First-principles data

r2SCAN with HSE06 band edges predicts that a F-on-O antisite ($\mathrm{F_{O}}$) in orthorhombic Mg$_{2}$SeO$_{3}$F$_{2}$ (space group Pnma) (Wyckoff 4c, x = 0.16, y = 0.25, z = 0.1) has a spectral width of the emission at T = 300 K (e⁻ capture, initial q = +1) of 0.95 eV. r2SCAN+rVV10 with HSE06 band edges gives Cs vacancy in CsCdBr3 (space group P63/mmc) (remark: further charges may be stable) a spectral width of the emission at T = 300 K (e⁻ capture, initial q = 0) of 0.58 eV. r2SCAN+rVV10 with HSE06 band edges predicts that a Se vacancy defect ($\mathrm{Vac_{Se}}$) in rhombohedral ordered SrSe$_{0.75}$S$_{0.25}$ (space group R$\bar{3}$m) (Wyckoff 6c, x = 0, y = 0, z = 0.25) (remark: further charges may be stable) has a spectral width of the emission at T = 300 K (e⁻ capture, initial q = +2) of 0.39 eV. r2SCAN with HSE06 band edges gives Ni on Mg's site in Mg2CdS3 (space group Fdd2) (site 8a at 0 0 0) (remark: further charges may be stable) a spectral width of the emission at T = 300 K (e⁻ capture, initial q = +1) of 0.37 eV. r2SCAN with HSE06 band edges predicts that O vacancy in xenotime YPO4 (space group I41/amd) (remark: further charges may be stable) has a spectral width of the emission at T = 300 K (e⁻ capture, initial q = +2) of 0.97 eV. r2SCAN with HSE06 band edges gives a substitutional Al impurity at the Ti site ($\mathrm{Al_{Ti}}$) in titanite (TiCaSiO$_{5}$) (space group C2/c) a spectral width of the emission at T = 300 K (e⁻ capture, initial q = 0) of 0.84 eV. r2SCAN with HSE06 band edges predicts that a N vacancy defect ($\mathrm{Vac_{N}}$) in orthorhombic MgBa$_{4}$Si$_{2}$N$_{6}$ (space group Fddd) (Wyckoff site 32h, x = 0.09, y = 0.37, z = 0.44) (remark: further charges may be stable) has a spectral width of the emission at T = 300 K (e⁻ capture, initial q = +2) of 0.52 eV. r2SCAN+rVV10 with HSE06 band edges gives Te on Si's site in Cu2SiTe3 (space group Cc) (remark: further charges may be stable) an emission linewidth at 300 K for hole capture by the -1 charge state of 0.18 eV.